1. the gas-phase ion-pair formation e⁻ + SiF2(SH) → SiF2⁺ + SH⁻ + e⁻: B2GP-PLYP-D3(BJ)//ωB97X-D3(BJ) (remark: not checked against measurements) thermochemical threshold energy at 0 K 10.23 eV
2. the reaction CH3CH* + O* → CH2CH* + OH* on W(110): RPBE//rev-vdW-DF2 activation barrier from the separately adsorbed reactants 1.44 eV
3. bare (100) face of TiN, inhibitor layer of benzenethiol (bound by PhSH → C6H5S* + ½ H2), in-plane cell area 1.78 nm²: optB88-vdW//r2SCAN+rVV10 (remark: r2SCAN+rVV10 missed its lab check on layers' densities and losses) reaction energy per added molecule (from 0 to 0.6 per nm²) -2.00 eV, reaction energy per added molecule (from 0.6 to 1.1 per nm²) -2.09 eV, reaction energy per added molecule (from 1.1 to 1.7 per nm²) -2.14 eV, reaction energy per added molecule (from 1.7 to 2.2 per nm²) -2.30 eV, reaction energy per added molecule (from 2.2 to 2.8 per nm²) -1.10 eV, reaction energy per added molecule (from 2.8 to 3.4 per nm²) -1.17 eV
4. missing O atom near the interface of SiO2 with 4H-SiC(1-100), 3.2 Å from interface 2 in a-SiO2, coordinated by 2 Si: r2SCAN (remark: one site in one model; a metastable level in HSE06; not converged with the cell's size; the same calculation in HSE06 missed its lab check) transition level above valence band of 4H-SiC (+2/+1) 0.13 eV
5. the reaction AlCpI* → Al(Cp)* + I* on Al/Co-terminated CoAl(110): optB88-vdW//rev-vdW-DF2 (remark: the same calculation in rev-vdW-DF2 missed its lab check; close to its periodic image, so may depend on the cell's size; an earlier saddle may be higher) activation barrier from the adsorbed reactant 0.36 eV
6. Si(100)-(2×1) with two H per dimer, one on each dimer atom, reaction Si-H* + HfCp2Cl2 → Si-Cl* + HfH(C5H5)2Cl (HfCp2Cl2 = dichlorobis(cyclopentadienyl)hafnium), in-plane cell area 1.18 nm²: optB88-vdW//r2SCAN+rVV10 (remark: r2SCAN+rVV10 missed its lab check on barriers) activation barrier (from the adsorbed state) 1.31 eV, transition-state energy (relative to the separated reactants) 0.57 eV
7. surface step AlH3(N(CH3)3)* → AlH2(N(CH3)3)* + H* on the Al-terminated Al3Ti(110) surface: rev-vdW-DF2 (remark: this method puts whole depositions too far uphill) reaction energy (each species adsorbed separately) -0.16 eV
8. gas-phase silylation reaction SiH2I2 + SiH4 → SiH3SiH2I + HI: PBE0-D3(BJ)//ωB97X-D3(BJ) (remark: not checked against measurements) activation enthalpy at 298 K (from separated reactants, singlet path) 173.3 kJ/mol
9. amorphous oxide with a metal composition of In:Ga:Zn = 1:3:2, O atom (bonded to 1 In and 2 Ga; 2.89 Å from the defect) at interstitial H (charge -1; as H on metal; nearest metals Ga at 1.5 Å, Zn at 2.6 Å, Ga at 3.0 Å, Ga at 3.0 Å and Ga at 3.1 Å): r2SCAN (remark: not checked against measurements; a learned potential made the glass; usually not the lowest form at this charge; without the cell's charged background, about 0.2 eV higher per unit of positive charge; with the core hole its sign may differ) initial-state O 1s binding-energy shift (relative to its element's mean in the defect-free film) -0.14 eV, initial-state O 1s binding-energy shift (relative to the same atom without the defect) -0.10 eV
10. MoP [P-6m2], substitutional Ru on the Mo site, chemical potentials bounded by the elemental phases or spontaneous vacancy formation, competing compounds not considered: RPBE on r2SCAN geometries (remark: not checked against measurements) solution energy (Mo-rich, Ru from bulk Ru) 0.84 eV, solution energy (P-rich, Ru from bulk Ru) -0.41 eV
11. inward migration of atomic nitrogen at the (0001) surface of ruthenium, 1.7 N/nm², most stable site at depth ≤ 2.15 Å → most stable site at 2.15–4.3 Å depth: r2SCAN+rVV10 on rescaled rev-vdW-DF2 geometries overall barrier (without zero-point energy) 2.60 eV
12. gas-phase reaction PH2(NHtBu) → PH2(NH2) + Me2C=CH2: CCSD(T)//PBE0-D3(BJ) (remark: not checked against measurements) activation enthalpy at 298 K (one step) 296.9 kJ/mol
13. Pca2_1 Hf0.5Zr0.5O2 (011) slab in vacuum (8 cation layers), polar axis c, Hf and Zr in alternate planes, with 1 × (O²⁻ added on the positive face and O²⁻ taken off on the negative face) per 37 Å² cell: one-shot HSE06 on r2SCAN+rVV10 orbitals and geometries (remark: not checked against measurements) energy of the crystal that it was cut from relative to the bulk monoclinic (P21/c) phase 66.1 meV per cation
14. zinc substituting for aluminum near the interface of amorphous Al2O3 on amorphous InGaZn4O7, 0.9 Å into the amorphous Al2O3 from interface 1, at a site bonded to 4 O, Fermi level at the VBM of amorphous InGaZn4O7, against hcp Zn and fcc Al: r2SCAN (remark: one site in one model; not checked against measurements) formation energy (charge 0) 5.84 eV, formation energy (charge -1) 5.89 eV
15. otherwise clean (110)-oriented GaAs surface, reaction Ga(CH3)2* → GaCH3* + CH3* (decomposition of an adsorbed fragment; the group's CH3 moves to a surface Ga atom that is bonded to its site, and its Ga atom bonds to a surface As atom that is two bonds from its site) at two bonded surface atoms (Ga-CH3 and As-Ga(CH3)2), in-plane supercell area 1.35 nm²: r2SCAN+rVV10 length of the new C-Ga bond in the product 1.97 Å, length of the new Ga-As bond in the product 2.50 Å
16. Pt5Se4 [P21/c], r2SCAN-relaxed structure, b < a < c: HSE06 mean Fermi velocity 6.40 ×10⁵ m/s
17. amorphous Si3N4 surface with 4.3 NH2 nm⁻² and 4.3 NH nm⁻², reaction C3H7Cl2Si* + H2 → C3H8Cl2Si + H* at a full inhibitor layer of trichloro(propyl)silane (bound by Si(nPr)Cl3 + H* → SiC3H7Cl2* + HCl; 2.6 per nm²), 1.16 nm² slab cell, gas phase at 10 Pa: transition-state theory on optB88-vdW//r2SCAN+rVV10 (remark: r2SCAN+rVV10 missed its lab check on layers' densities and losses; a higher saddle may lie on the way; its edge-sharing tetrahedra may be unusually reactive; one patch of a glass that a learned potential made; the slab has a lower form) Arrhenius activation energy of the reaction from the adsorbed state (250 °C) 2.08 eV, log10 of the rate constant of the reaction from the adsorbed state in s⁻¹ (250 °C) -10.0, log10 of the reverse rate constant in s⁻¹ (250 °C) -1.0, log10 of the reaction probability per collision (250 °C) -22.8
18. InGaZnO4 [P2/m], pair made of F in an interstitial position and substitutional F on the O site, Ga and Zn ordered in rows, charge +1, spin 1/2, on the O site with 2 Ga and 2 Zn at a mean 1.99 Å, about C1 symmetry, nucleus: F with 1 Ga at 1.83 Å, part of the defect, 4.05 Å from the atom with the most spin: PBEsol on HSE06 geometries net spin on the atom (in its Voronoi cell) 0.001 electrons
19. gaseous InH2(iPr), name: dihydrido(isopropyl)indium: ωB97M-V without VV10//ωB97X-D3(BJ) dipole moment 0.80 D
20. BN [F-43m], Ta on B's site, charge +2: PBEsol (remark: from a small supercell, whose images affect the defect strongly) distance from Ta to N (the 4 nearest N) 1.85 Å, stretching force constant between Ta and N (the 4 nearest N) 34.6 eV/Å²
21. the reaction Al(CH3)2Cl2* → Al(CH3)Cl2* + CH3* on Al-terminated γ-TiAl(110): harmonic transition-state theory on optB88-vdW//rev-vdW-DF2 (remark: the same calculation in rev-vdW-DF2 missed its lab check on barriers; no saddle was found on the path) log10 of the forward rate constant in s⁻¹ (200 °C) 4.7, log10 of the forward rate constant in s⁻¹ (300 °C) 5.9, log10 of the forward rate constant in s⁻¹ (400 °C) 6.8, log10 of the backward rate constant in s⁻¹ (300 °C, per site at unit coverages) 4.6
22. the gas-phase ion-pair formation e⁻ + SiF3(OEt) → SiF2(OEt)⁺ + F⁻ + e⁻: ωB97M-V//ωB97X-D3(BJ) (remark: not checked against measurements) thermochemical threshold energy at 0 K 11.31 eV
23. the reaction (Cp)* → cyclo[CCHCHCHCH]* + H* on Al/Ni-terminated NiAl(110) precovered with 12.8 Al per nm², 0.94 nm² cell: rev-vdW-DF2 C-H distance in the transition state (breaking bond) 1.61 Å, magnitude of the transition state's imaginary frequency (rigid slab) 1034 cm-1, zero-point correction to the forward barrier -0.24 eV
24. α-cristobalite SiO2(101) with 4.9 single silanols per nm², C atom (in C7H11HfO2; bonded to 3 H and C) of the adsorbed product of the step O-Hf(MeCp)2(OMe)* + H2O → O-Hf(MeCp)(OH)(OMe)* + MeCpH (earlier: Hf(MeCp)2Me(OMe) binds at O-H and loses Me as CH4), coverage 0.61 per nm²: HSE06 ΔSCF on r2SCAN+rVV10 geometries (remark: its lab check passed, but had no case like this; the product may have lower forms) core-level C 1s binding energy (from the vacuum level of the adsorbate-free surface, calibrated to one measured line) 290.70 eV